Calculated properties

r2SCAN+rVV10 gives the reaction N-H* + MoO2(acac)2 → N-MoO(OH)(acac)2* (MoO2(acac)2 = bis(acetylacetonato)dioxomolybdenum) on non-crystalline Si$_3$N$_4$ with 4.3 surface NH$_2$ and 4.3 surface NH per square nanometer (2.33 nm² cell) (remark: one patch of a glass that a learned potential made; the slab has a lower form) a d$_{TS}$(H–O) of the bond formed in the reaction of 1.17 Å, a d$_{TS}$(Mo–N) of the bond formed in the reaction of 1.99 Å, a N–H separation at the saddle point for the bond that breaks of 1.33 Å and a lower bound on the imaginary frequency of the transition state of 603 1/cm. r2SCAN+rVV10 predicts that the reaction C5H7O2* + H2 → Hacac + H* at a full inhibitor layer of acetylacetone (enol) (bound by Hacac + OH* → C5H7O2* + H2O; 2.8 per nm²) on Cu$_2$O(100) with 5.6 bridging OH per 100 Å² (model for the native oxide on copper) (1.43 nm² cell) has a d$_{TS}$(H–O) of the bond formed in the reaction of 1.35 Å, a d$_{TS}$(H–Cu) of the bond formed in the reaction of 1.51 Å, a H-H distance at the transition state, for a bond that the reaction breaks of 0.99 Å, a smallest of the 3 scissile oxygen–copper bond distances at the transition state of 1.82 Å, a longest oxygen–copper distance in the transition state among the 3 such bonds broken in the reaction of 3.57 Å and a lower bound on the imaginary frequency of the transition state of 730 1/cm. r2SCAN+rVV10 gives the reaction MoOF5* + H2 → MoHF5(OH)* on amorphous TiO2 with 4.1 OH per nm², carrying the product of O-H* + MoF6 → O-MoF5* + HF (with that O pulled off the surface in the product's settled form) (1.46 nm² cell) (remark: one patch of a glass that a learned potential made; the precursor's own reaction is doubtful; the reference surface relaxed to a lower form) a d$_{TS}$(H–O) of the bond formed in the reaction of 1.23 Å, a d$_{TS}$(Mo–H) of the bond formed in the reaction of 1.83 Å, a H-H distance at the transition state, for a bond that the reaction breaks of 1.04 Å and a lower bound on the imaginary frequency of the transition state of 1609 1/cm. r2SCAN+rVV10 predicts that the reaction OH* + tBuCOOH → O2CtBu* + H2O (tBuCOOH = pivalic acid) on methylated amorphous SiO$_2$ with 2.8 × 10¹⁴ Si-CH$_3$/cm² and 1.4 × 10¹⁴ OH/cm² (SiOCH model) (1.45 nm² cell) (remark: one patch of a glass that a learned potential made; the slab may have a lower form) has a d$_{TS}$(H–O) of the bond formed in the reaction of 0.99 Å, a d$_{TS}$(Si–O) of the bond formed in the reaction of 1.67 Å, an O–H separation at the saddle point for the bond that breaks of 1.65 Å, a Si–O separation at the saddle point for the bond that breaks of 2.28 Å, a lower bound on the imaginary frequency of the transition state of 96 1/cm and a zero-point energy correction to the transition-state energy relative to the separated reactants of 0.03 eV. r2SCAN+rVV10 gives the reaction C5H9O2* + H2 → tBuCOOH + H* at a full inhibitor layer of pivalic acid (bound by tBuCOOH → C5H9O2* + ½ H2; 3.4 per nm²) on Cu (111), bare (1.48 nm² cell) a d$_{TS}$(H–O) of the bond formed in the reaction of 1.21 Å, a H-H distance at the transition state, for a bond that the reaction breaks of 1.06 Å, a shorter of the two scissile oxygen–copper bond distances at the transition state of 2.09 Å, an oxygen–copper distance in the transition state for the longer of the two such bonds broken in the reaction of 2.13 Å, a lower bound on the imaginary frequency of the transition state of 1126 1/cm and a zero-point energy correction to the transition-state energy relative to the separated reactants of 0.05 eV. r2SCAN+rVV10 gives the reaction OH* + EtSH → SEt* + H2O (surface group's replacement) on bixbyite In$_2$O$_3$(111) with a bridging hydroxyl coverage of 3.4 OH/nm² (1.78 nm² cell) (remark: the saddle covers only a later part of the step) a transition-state interatomic distance of the H–O bond made in the reaction of 0.97 Å, a transition-state interatomic distance of the In–S bond made in the reaction of 3.39 Å, a transition-state interatomic distance of the S–H bond broken in the reaction of 2.55 Å, a TS bond length of the shorter of the two In–O bonds that are cleaved of 2.45 Å, a TS bond length of the longer of the two In–O bonds that are cleaved of 4.75 Å and a lower bound on the imaginary frequency of the transition state of 55 1/cm. r2SCAN+rVV10 gives the reaction O-H* + butanal → O-(butanal·H)* on amorphous Al$_2$O$_3$ with 7.2 OH/nm² (1.11 nm² cell) (remark: one patch of a glass that a learned potential made; other bonds change too; the slab has a lower form) a d$_{TS}$(H–O) of the bond formed in the reaction of 1.28 Å, a d$_{TS}$(C–O) of the bond formed in the reaction of 1.67 Å, an O–H separation at the saddle point for the bond that breaks of 1.16 Å and a lower bound on the imaginary frequency of the transition state of 560 1/cm. r2SCAN+rVV10 predicts that the reaction OH* + aniline → NHPh* + H2O on amorphous HfO$_2$ with 6.7 OH/nm² (1.19 nm² cell) (remark: one patch of a glass that a learned potential made) has a d$_{TS}$(H–O) of the bond formed in the reaction of 1.11 Å, a d$_{TS}$(Hf–N) of the bond formed in the reaction of 2.28 Å, a N–H separation at the saddle point for the bond that breaks of 1.44 Å, a Hf–O separation at the saddle point for the bond that breaks of 2.40 Å, a lower bound on the imaginary frequency of the transition state of 339 1/cm and a zero-point energy correction to the transition-state energy relative to the separated reactants of -0.07 eV.